With HSE06 hybrid DFT, we obtain for a neutral O vacancy (site 5 of 5) in TaNbO5 [Cc] (28-atom cell) a mean outward relaxation of the nearest neighbours around the defect of 0.743 Å and a maximum host-atom displacement Δr_max of 1.201 Å.
With r2SCAN meta-GGA, we obtain for a neutral iron vacancy (site 1 of 6) in orthorhombic GaFe14Ge [Cmmm] (32 atoms/cell) a mean outward relaxation of the nearest neighbours around the defect of -0.113 Å and a maximum host-atom displacement Δr_max of 0.143 Å.
With r2SCAN meta-GGA, we obtain for a neutral zirconium vacancy (site 1 of 2) in rhombohedral NbZr4N5 [R-3m] (30 atoms/cell) a mean outward relaxation of the nearest neighbours around the defect of 0.087 Å and a maximum host-atom displacement Δr_max of 0.224 Å.
With r2SCAN meta-GGA, we obtain for a neutral gold-on-copper antisite (next to 1 Au, 1 Cu and 6 Sn) in trigonal Bi2Sn2Cu3Au [P3m1] (32 atoms/cell) a mean outward relaxation of the nearest neighbours around the defect of 0.091 Å and a maximum host-atom displacement Δr_max of 0.128 Å.
Calculations on a neutral selenium-on-tellurium antisite (site 1 of 2) in trigonal W2Se3Te [P3m1] (36 atoms/cell) with r2SCAN+rVV10 yield a mean outward relaxation of the nearest neighbours around the defect of -0.049 Å and a maximum host-atom displacement Δr_max of 0.052 Å.
Calculations on a neutral hafnium vacancy in rhombohedral HfCoF6 [R-3] (32 atoms/cell) with DFT (PBEsol) yield a mean outward relaxation of the nearest neighbours around the defect of 0.325 Å and a maximum host-atom displacement Δr_max of 0.365 Å.
Calculations on a neutral B-on-Fe antisite (next to 4 B, 1 Co, 3 Fe and 7 Ni) in Fe4CoNi3B4 [Amm2] (36-atom cell) with r2SCAN meta-GGA yield a mean outward relaxation of the nearest neighbours around the defect of -0.020 Å and a maximum host-atom displacement Δr_max of 0.221 Å.
With r2SCAN meta-GGA, we obtain for a neutral barium vacancy in tetragonal GaAg2BaGe [P4/nmm] (30 atoms/cell) a mean outward relaxation of the nearest neighbours around the defect of -0.069 Å and a maximum host-atom displacement Δr_max of 0.215 Å.
Calculations on a neutral magnesium-on-palladium antisite (site 2 of 3) in tetragonal Pd4MgCa2Sb3 [P-4m2] (30 atoms/cell) with r2SCAN meta-GGA yield a mean outward relaxation of the nearest neighbours around the defect of 0.116 Å and a maximum host-atom displacement Δr_max of 0.141 Å.
Calculations on a neutral Sb-on-As antisite (site 1 of 2) in Y6Sb2As3Te [P-1] (36-atom cell) with r2SCAN meta-GGA yield a mean outward relaxation of the nearest neighbours around the defect of 0.100 Å and a maximum host-atom displacement Δr_max of 0.113 Å.
Calculations on a neutral hafnium vacancy (site 2 of 2) in tetragonal Fe4TaHf3 [P4/mmm] (32 atoms/cell) with r2SCAN meta-GGA yield a mean outward relaxation of the nearest neighbours around the defect of 0.005 Å and a maximum host-atom displacement Δr_max of 0.137 Å.
With r2SCAN meta-GGA, we obtain for a neutral silicon vacancy (next to 2 Mo, 5 Si and 3 Ta) in orthorhombic Mo2Nb2TaSi10 [Fmmm] (45 atoms/cell) a mean outward relaxation of the nearest neighbours around the defect of 0.014 Å and a maximum host-atom displacement Δr_max of 0.076 Å.
Calculations on a neutral carbon vacancy (site 4 of 5) in monoclinic TiSi4C5 [Cm] (30 atoms/cell) with r2SCAN meta-GGA yield a mean outward relaxation of the nearest neighbours around the defect of -0.049 Å and a maximum host-atom displacement Δr_max of 0.292 Å.
With r2SCAN+D3(BJ), we obtain for a neutral sulfur-on-platinum antisite in trigonal PtHfS4 [P-3m1] (24 atoms/cell) a mean outward relaxation of the nearest neighbours around the defect of 0.069 Å and a maximum host-atom displacement Δr_max of 0.071 Å.
Calculations on a neutral magnesium-on-zinc antisite in tetragonal ZnMgS2 [I-42d] (32 atoms/cell) with r2SCAN meta-GGA yield a mean outward relaxation of the nearest neighbours around the defect of 0.078 Å and a maximum host-atom displacement Δr_max of 0.079 Å.
With r2SCAN meta-GGA, we obtain for a neutral palladium vacancy in palladinite (palladium oxide) (32 atoms/cell) a mean outward relaxation of the nearest neighbours around the defect of 0.033 Å and a maximum host-atom displacement Δr_max of 0.066 Å.